Task: estimate the GW (G0W0 from r2SCAN) result for In3GaP3As (Amm2, no. 38) (+2% equibiaxial strain in (001)).
Answer: calculated band gap 1.03 eV

Q: What does PBEsol give for InGaPSb (P3m1, no. 156) (remark: without LO-TO splitting)?
A: The ω_max(Γ) is 307 cm-1.